{"formula": "HfMo₂S₆", "case": "isolated sheet", "xc": "r²SCAN", "density of states within about 0.4 eV of the Fermi level [states/eV per atom]": 0.512, "highest zone-centre vibration of the computed cell [cm⁻¹]": 383.0}
{"formula": "antifluorite Be₂B", "xc": "r²SCAN+D3(BJ)", "density of states within about 0.2 eV of the Fermi level [states/eV per atom]": 0.236, "mean Fermi velocity [10⁵ m/s]": 10.21}
{"formula": "Y4Sb2S3", "sg": "P-6m2", "xc": "SevenNet-l3i5 (machine-learned potential)", "volume [Å³ per atom]": 28}
{"formula": "monoclinic HfZrTi₂O₈", "sg": "P2, #3", "case": "neutral point defect Cuᵢ, 36-atom cell", "xc": "PBEsol+U", "remark": "doubtful", "net spin moment of the cell [μB]": 0.005, "largest spin moment on one atom [μB]": 0.002}
{"formula": "triclinic Mg₄SnGeSi₂N₈", "sg": "P1, #1", "case": "neutral point defect Va_{Mg} (site 2 of 4), 32-atom cell", "xc": "optB88-vdW", "net spin moment of the cell [μB]": 2, "largest spin moment on one atom [μB]": 0.314}
{"formula": "monoclinic Y₂Sc₂InN₅(100)", "sg": "C2/m, #12", "case": "19.2 Å film", "xc": "PBE", "work function [eV]": 3.1}
{"formula": "rhombohedral Mn₃Fe₄", "sg": "R-3m, #166", "xc": "PBEsol", "formation energy [eV per atom]": 0.1}
{"formula": "MgGeN2", "sg": "R-3m", "case": "(10-10) surface, 5.1 Å film", "xc": "revTPSS", "work function [eV]": 3.5}
{"formula": "ZnSnN2", "sg": "Pca21", "case": "(100) surface, 8.9 Å film", "xc": "PET-MAD-S 1.6 (machine-learned potential)", "surface energy [J/m²]": 1.4}
{"formula": "beta-Si3N4", "sg": "P63/m", "case": "neutral Si vacancy, 42-atom cell", "xc": "PBE", "remark": "doubtful: the moment doesn't fit the electron count, so bands are partly filled on this k-mesh", "net spin moment of the cell [μB]": 3.78, "largest spin moment on one atom [μB]": 0.664}
{"formula": "monoclinic AlInGa₄Se₃S₃", "sg": "Cm, #8", "xc": "r²SCAN+D3(BJ)", "density [g/cm³]": 4.382, "mean distance to the nearest neighbour [Å]": 2.389, "lattice constant a [Å]": 19.26, "lattice constant b [Å]": 3.702, "lattice constant c [Å]": 8.296, "β of the conventional cell [°]": 105.1}
{"formula": "trigonal HfZrS₂Te₂", "sg": "P3m1, #156", "xc": "PBE+D3(BJ)", "elastic constant C33 [GPa]": 42.31, "elastic constant C44 [GPa]": 13.31}